Calculated properties

Formula  System  Method  Remark  Result
GaN  Li replacing Ga adjacent to Fe replacing Ga (Li_Ga–Fe_Ga), charge +1, spin 3, about Cs symmetry, nucleus: Ga with 4 N at 1.93 to 1.96 Å, 3.2 Å from the atom with the most spin, mean of 2 alike, the lower in isotropic coupling's size of 2 such  r²SCAN on HSE06 geometries  may be spin-contaminated; the isotropic part lacks core polarization; in a test radical the isotropic part was over 25% off the all-electron value  ⁶⁹Ga isotropic hyperfine coupling -10.6 MHz; dipolar hyperfine coupling T(⁶⁹Ga) (A∥ = A_iso + 2T) 1.01 MHz
reaction AlH2(iPr-amd)* → AlH(iPr-amd)* + H* on Al/Cu-terminated η2-CuAl(001) (axes b < c < a)  iPr-amd: N,N'-diisopropylacetamidinate  optB88-vdW//rev-vdW-DF2  the same calculation in rev-vdW-DF2 missed its lab check  activation energy from the adsorbed reactant 0.99 eV; ETS relative to the gas-phase reactant -1.23 eV
an extra Fe atom in hydrogenated amorphous silicon nitride (SiN:H) with 20% H  charge +2, Fermi level at mid-gap, mean over cells' lowest sites  PBEsol on r²SCAN geometries  not checked against measurements; the glass is a bond-switching model; the guest binds to a flaw of the glass in some cells  E_sol (ref. bulk Fe) 3.48 eV; dissolution energy with respect to a free Fe atom -2.17 eV
HCHO(ads) → CH₂(ads) + O(ads) on MeCp-covered Ir(111) (1.9 MeCp/nm²)  1.61 nm² surface supercell  RPBE//rev-vdW-DF2  the clean surface's cell may differ in width  transition-state destabilisation relative to the clean surface, both energies referenced to the gas (positive = less stable) 0.25 eV
glassy SrTiO₃  reaction Ti-O + H2 → Ti-H + H-O of one molecule with one Ti-O bond, at one 1.8 Å bond picked as typical, with the attacked Ti bonded to 4 O, and the leaving O to 1 Ti and 4 Sr at angles of 83°, 86°, 106° and 120° to the bond  r²SCAN+rVV10  a learned potential made the glass  zero-point vibrational energy correction for the pre-reactive complex with respect to the separated molecule and glass 0.11 eV
m-HfO₂  Be replacing Hf (Be_Hf), charge -1, spin 1/2, about C1 symmetry, nucleus: Be with 3 O at 1.53 to 1.57 Å and 1 Hf at 2.59 Å, part of the defect, 3.21 Å from the atom with the most spin  PBEsol on HSE06 geometries  this charge is never the stable one  ⁹Be isotropic hyperfine interaction constant a 0.07 MHz; axial component b of the beryllium-9 hyperfine tensor (A∥ = A_iso + 2b) -0.21 MHz; ⁹Be nuclear quadrupolar coupling constant CQ 1.95 MHz; integrated spin magnetization in the atom's Voronoi volume 0.000 electrons
amorphous In-Ga-Zn oxide (In:Ga:Zn = 1:1:4)  H atom (neighbours Zn at 1.59 Å (which has 3 O), Zn at 1.90 Å (3 O); nearest O at 2.57 and 2.81 Å) at an O vacancy holding one H (charge -1; as H on metal; the missing O was bonded to 1 Ga and 2 Zn; nearest metals Zn at 1.4 Å, Ga at 1.8 Å, Zn at 2.0 Å, Zn at 3.4 Å and In at 3.6 Å)  HSE06 on r²SCAN geometries  such values missed their lab check, which had only other elements; a learned potential made the glass; it may ionize in a larger cell; metals trap two of the electrons, and in HSE06 such forms are almost never as stable as charge +1  ²H C_Q 0.062 MHz; electric field gradient asymmetry parameter 0.29
aqueous conversion of [CeF4(OH)(H2O)2]⁻ (pentagonal bipyramidal, singlet) to [CeF4(OH)(H2O)]⁻ (octahedral, singlet)  liquid water as the balancing species  ωB97M-V/SMD//B3LYP-D4 with 12 explicit outer waters and a learned potential's vibrations  not checked against measurements; unsure by about 10 kJ/mol  ΔG° at 25 °C 12.0 kJ/mol
amorphous InGaZnO4  O atom (bonded to 2 Ga and 1 Zn; 3.54 Å from the defect) at an O vacancy (charge +2; the missing O was bonded to 3 In; nearest metals In at 2.1 Å, In at 2.2 Å, In at 2.4 Å, Ga at 3.2 Å and In at 3.3 Å)  r2SCAN meta-GGA  not checked against measurements; a learned potential made the glass; without the cell's charged background, about 0.2 eV higher per unit of positive charge; with the core hole its sign may differ  initial-state O 1s core-level binding energy shift relative to the O average in the defect-free film 0.48 eV; defect-induced initial-state shift in the O 1s binding energy of the same atom 0.20 eV
bare monoclinic-phase ZrO₂ (1̄11) substrate  Cl atom (bonded to Ti) of intact adsorbed TiCl4, coverage = 0.75/nm2  r²SCAN on r²SCAN+rVV10 geometries  -  initial-state Bader charge of Cl (no core hole) -0.51 e; q_Bader(Cl) with the core hole (hole charge included) 0.12 e; change in adsorbate Bader electron population from the ground state to the core-hole state (overestimates electron transfer) 0.25
amorphous Al2O3 with 7.2 F per nm²  Cl atom (bonded to Si; one of 2 alike) of intact adsorbed SiHCl3, coverage 0.90 per nm²  r²SCAN ΔSCF on r²SCAN+rVV10 geometries  not checked against measurements; one small patch, and a learned potential made the glass; the surface is metastable, as it has a lower form; at best metastable, as a reacted form is lower  EB(Cl 2p3/2) − EB(Cl 2p3/2, Cl bonded to Si in SiHCl₃ gas) -0.04 eV; initial-state component of the Cl 2p3/2 binding energy shift with respect to Cl bound to Si in gaseous SiHCl₃ 0.79 eV; final-state term of ΔBE(Cl 2p3/2) vs. gas-phase SiHCl₃ (reference Cl bonded to Si) -0.83 eV
amorphous SiOₓ (x = 1.5) containing one interstitial Co atom  charge q = 0, average of all cells  PBEsol on r²SCAN geometries  not checked against measurements; the glass is a bond-switching model; an electronic state is unsure  diffusion barrier for 10 Å of travel starting at the global-minimum site 2.00 eV